DFT results

1. zinc sulfide ZnS (space group P63mc), hexagonal wurtzite, tensile loading parallel to [10-10], cell otherwise free to deform: RPBE true stress σ at a tensile strain of 13.8% 8.26 GPa, true stress σ at a tensile strain of 15% 7.31 GPa
2. ZrN (space group Fm-3m), under a constant hydrostatic pressure of 8 GPa, in tension along [111], other stresses relaxed, stress and strain counted from the hydrostatic state: RPBE true stress σ at a tensile strain of 1% 3.14 GPa, true stress σ at a tensile strain of 2.5% 7.87 GPa, true stress σ at a tensile strain of 5% 15.7 GPa, true stress σ at a tensile strain of 7.5% 23.5 GPa, true stress σ at a tensile strain of 10% 31.3 GPa, true stress σ at a tensile strain of 12.5% 38.9 GPa
3. W (space group Im-3m), ordered alloy with selenium at a site fraction x = 1/16 on the tungsten sublattice, uncharged W15Se ordered cell, symmetry Pm-3m, pulled along [100] under uniaxial stress: RPBE true stress σ at a tensile strain of 1% 3.17 GPa, true stress σ at a tensile strain of 2.5% 7.51 GPa, true stress σ at a tensile strain of 5% 13.5 GPa, true stress σ at a tensile strain of 7.5% 18.0 GPa, true stress σ at a tensile strain of 10% 21.0 GPa, true stress σ at a tensile strain of 12.5% 22.6 GPa
4. Nb (space group Im-3m), [111] tensile deformation with full transverse and shear relaxation: RPBE true stress σ at a tensile strain of 15% 12.4 GPa, true stress σ at a tensile strain of 17.5% 15.1 GPa, true stress σ at a tensile strain of 20% 17.6 GPa, true stress σ at a tensile strain of 22.5% 19.9 GPa, true stress σ at a tensile strain of 25% 21.8 GPa, true stress σ at a tensile strain of 27.5% 23.3 GPa
5. Mo (space group Im-3m), ordered alloy with tin at a site fraction x = 1/16 on the molybdenum sublattice, uncharged Mo15Sn ordered cell, symmetry Pm-3m, pulled along [100] under uniaxial stress: r2SCAN true stress σ at a tensile strain of 1% 3.24 GPa, true stress σ at a tensile strain of 2.5% 7.74 GPa, true stress σ at a tensile strain of 5% 14.3 GPa, true stress σ at a tensile strain of 7.5% 19.4 GPa, true stress σ at a tensile strain of 10% 22.8 GPa, true stress σ at a tensile strain of 12.5% 24.1 GPa
6. Co (space group P63/mmc), [0001] tensile deformation with full transverse and shear relaxation: r2SCAN (remark: past the first instability in PBEsol) true stress σ at a tensile strain of 22.5% 35.4 GPa, true stress σ at a tensile strain of 25% 36.7 GPa, true stress σ at a tensile strain of 27.5% 37.6 GPa, true stress σ at a tensile strain of 30% 38.1 GPa, true stress σ at a tensile strain of 32.5% 38.1 GPa, true stress σ at a tensile strain of 35% 37.7 GPa
7. NiAl3 (space group Pnma), cementite-type structure, axes c < a < b, in tension along [100], other stresses relaxed: RPBE true stress σ at a tensile strain of 1% 1.34 GPa, true stress σ at a tensile strain of 2.5% 3.48 GPa, true stress σ at a tensile strain of 5% 6.90 GPa, true stress σ at a tensile strain of 7.5% 9.37 GPa, true stress σ at a tensile strain of 10% 10.6 GPa, true stress σ at a tensile strain of 11.4% 10.6 GPa
8. sodium chloride NaCl (space group Fm-3m), [110] tensile deformation with full transverse and shear relaxation: PBEsol true stress σ at a tensile strain of 1% 0.35 GPa, true stress σ at a tensile strain of 2.5% 0.81 GPa, true stress σ at a tensile strain of 5% 1.58 GPa, true stress σ at a tensile strain of 7.5% 2.27 GPa, true stress σ at a tensile strain of 10% 2.89 GPa, true stress σ at a tensile strain of 12.5% 3.44 GPa
9. TaAl3 (space group I4/mmm), D022 structure, under a constant hydrostatic tension of 2 GPa, in tension along [001], other stresses relaxed, stress and strain counted from the hydrostatic state: RPBE (remark: past the first instability in r2SCAN) true stress σ at a tensile strain of 15% 23.3 GPa, true stress σ at a tensile strain of 17.5% 24.7 GPa, true stress σ at a tensile strain of 20% 25.6 GPa, true stress σ at a tensile strain of 22.5% 26.0 GPa, true stress σ at a tensile strain of 25% 25.9 GPa, true stress σ at a tensile strain of 27.5% 25.5 GPa
10. hafnium carbide HfC (space group Fm-3m), [110] tensile deformation with full transverse and shear relaxation: PBEsol true stress σ at a tensile strain of 15% 47.3 GPa
11. Be (space group P63/mmc), [10-10] tensile deformation with full transverse and shear relaxation: r2SCAN true stress σ at a tensile strain of 1% 3.14 GPa, true stress σ at a tensile strain of 2.5% 7.57 GPa, true stress σ at a tensile strain of 5% 14.3 GPa, true stress σ at a tensile strain of 7.5% 20.1 GPa, true stress σ at a tensile strain of 10% 25.1 GPa, true stress σ at a tensile strain of 12.5% 28.9 GPa
12. CoFe intermetallic (space group Pm-3m), [100] tensile deformation with full transverse and shear relaxation: PBEsol true stress σ at a tensile strain of 1% 1.57 GPa, true stress σ at a tensile strain of 2.5% 3.65 GPa, true stress σ at a tensile strain of 5% 6.65 GPa, true stress σ at a tensile strain of 7.5% 8.79 GPa, true stress σ at a tensile strain of 10% 10.1 GPa, true stress σ at a tensile strain of 11.2% 10.3 GPa
13. RuSi (space group Pm-3m), under a constant hydrostatic tension of 2 GPa, in tension along [111], other stresses relaxed, stress and strain counted from the hydrostatic state: r2SCAN (remark: past the first instability in r2SCAN) true stress σ at a tensile strain of 7.5% 13.3 GPa, true stress σ at a tensile strain of 10% 16.2 GPa, true stress σ at a tensile strain of 12.5% 18.1 GPa, true stress σ at a tensile strain of 15% 19.3 GPa, true stress σ at a tensile strain of 17.5% 20.0 GPa, true stress σ at a tensile strain of 20% 20.3 GPa
14. AlAs (space group F-43m), under a constant hydrostatic tension of 2 GPa, in tension along [100], other stresses relaxed, stress and strain counted from the hydrostatic state: PBEsol true stress σ at a tensile strain of 1% 0.70 GPa, true stress σ at a tensile strain of 2.5% 1.86 GPa, true stress σ at a tensile strain of 5% 3.89 GPa, true stress σ at a tensile strain of 7.5% 6.02 GPa, true stress σ at a tensile strain of 10% 8.18 GPa, true stress σ at a tensile strain of 12.5% 10.4 GPa
15. Ni2Al3 (space group P-3m1), D513 structure, in tension along [10-10], other stresses relaxed: PBEsol true stress σ at a tensile strain of 15% 18.3 GPa, true stress σ at a tensile strain of 17.5% 18.5 GPa, true stress σ at a tensile strain of 20% 18.1 GPa, true stress σ at a tensile strain of 22.5% 17.3 GPa
16. Si3N4 (space group P31c), α-Si3N4-type structure, in tension along [10-10], other stresses relaxed: PBEsol true stress σ at a tensile strain of 15% 47.6 GPa, true stress σ at a tensile strain of 17.5% 52.4 GPa, true stress σ at a tensile strain of 17.9% 52.5 GPa, true stress σ at a tensile strain of 18.3% 52.6 GPa, true stress σ at a tensile strain of 18.8% 52.3 GPa, true stress σ at a tensile strain of 19.4% 51.6 GPa